formula  space group  case  method  remark  result
monoclinic PdSb2S4  P21/c  -  r2SCAN + spin-orbit coupling  The undoped crystal's own electrons and holes change the coefficient by 10 μV/K or more up to 10¹⁹ per cm³ at 900 K, and the second set's often at heavier doping and lower temperature too. Those values hang on the gap, and on giving electrons and holes the same relaxation time. r2SCAN usually makes a gap too narrow. HSE06 gives these bands a gap of 1.40 eV  Seebeck coefficient at zero doping and T = 600 K 140 μV K⁻¹; Seebeck coefficient at zero doping and T = 900 K 94 μV K⁻¹
rhombohedral lanthanum selenate  R-3c  -  r2SCAN  -  Fröhlich coupling constant α for holes 13.8; average LO phonon energy 48 meV
rhombohedral CuInF6  R-3  -  r2SCAN and HSE06  -  band center of the strongest IR absorption 522 1/cm; integrated intensity of the strongest infrared absorption band 951 km/mol; total infrared intensity 2186 km/mol; maximum polar-mode LO frequency ω_LO 621 1/cm
monoclinic niobium diphosphide  C2/m  -  r2SCAN  -  pressure shift rate of the highest-frequency vibrational mode 4.3 cm-1/GPa; Grüneisen parameter γ_i of the highest-wavenumber mode 1.56; minimum of −∂ln ω_i/∂ln V over modes with ω_i ≥ 50 cm-1 -0.1; bulk modulus 158 GPa
hafnium tin carbide MAX phase  P63/mmc  -  r2SCAN  -  % change in a per 1% change in cell volume 0.37; % change in c per 1% change in cell volume 0.26
monoclinic Sr2CdTeO6  P21/c  electron transport  HSE06 + spin-orbit coupling  -  thermoelectric power at 900 K and a carrier density of 1e+18 cm⁻³ -515 μV K⁻¹; thermoelectric power at 900 K and a carrier density of 1e+19 cm⁻³ -319 μV K⁻¹; thermoelectric power at 900 K and a carrier density of 1e+20 cm⁻³ -140 μV K⁻¹
orthorhombic YAsTe  Pnma  -  r2SCAN and r2SCAN+rVV10  -  electronic contribution to the dielectric constant 18.0; ionic contribution to the dielectric constant 6.37; refr. index 4.25; double refraction 0.631; reflectance R (hν < E_g) 0.383; α_el 15.3 Å³ per formula unit
rhombohedral Ca2Pt3O8  R-3m  -  r2SCAN  -  high-frequency edge of the phonon DOS 662 1/cm; highest zone-centre LO frequency 661 1/cm; ⟨ω_ph⟩ 383 1/cm; Debye temperature from the mean phonon frequency 734 K; largest frequency gap in the phonon band structure 9 1/cm; zero-point vibrational energy 71.2 meV/atom
monoclinic magnesium metaphosphate  C2/c  electron transport  r2SCAN + spin-orbit coupling  -  thermoelectric power at 600 K and a carrier density of 1e+18 cm⁻³ -498 μV K⁻¹; thermoelectric power at 600 K and a carrier density of 1e+19 cm⁻³ -302 μV K⁻¹; thermoelectric power at 600 K and a carrier density of 1e+20 cm⁻³ -127 μV K⁻¹
pyrochlore lanthanum hafnate  -  electron transport  r2SCAN + spin-orbit coupling  -  thermoelectric power at 600 K and a carrier density of 1e+18 cm⁻³ -825 μV K⁻¹; thermoelectric power at 600 K and a carrier density of 1e+19 cm⁻³ -627 μV K⁻¹; thermoelectric power at 600 K and a carrier density of 1e+20 cm⁻³ -428 μV K⁻¹; thermoelectric power at 600 K and a carrier density of 1e+21 cm⁻³ -225 μV K⁻¹
trigonal Mo2SeS3  P3m1  Se(3d) photoemission peak, reference: 2H-NbSe2, in space group 194  r2SCAN  -  BE relative to the VBM 54.09 eV; core-level binding energy shift 0.99 eV; initial-state contribution to the binding energy shift 0.67 eV; core-level shift due to final-state effects 0.32 eV
orthorhombic ScB2C2  Pbam  -  r2SCAN + spin-orbit coupling  The undoped crystal's own electrons and holes change the coefficient by 10 μV/K or more up to 10²¹ per cm³ at 300 K, up to 10²¹ at 600 K and up to 10²¹ at 900 K, and the second set's often at heavier doping and lower temperature too. Those values, of which some even have their sign reversed, hang on the overlap, and on giving electrons and holes the same relaxation time. r2SCAN can close a real gap  intrinsic a-axis conductivity per unit relaxation time (σ_a/τ) at T = 300 K 290 ×10¹⁸ per Ω m s; intrinsic a-axis conductivity per unit relaxation time (σ_a/τ) at T = 600 K 290 ×10¹⁸ per Ω m s; intrinsic a-axis conductivity per unit relaxation time (σ_a/τ) at T = 900 K 290 ×10¹⁸ per Ω m s; intrinsic b-axis conductivity normalised by the relaxation time τ at 300 K 260 ×10¹⁸ per Ω m s; intrinsic b-axis conductivity normalised by the relaxation time τ at 600 K 260 ×10¹⁸ per Ω m s; intrinsic b-axis conductivity normalised by the relaxation time τ at 900 K 260 ×10¹⁸ per Ω m s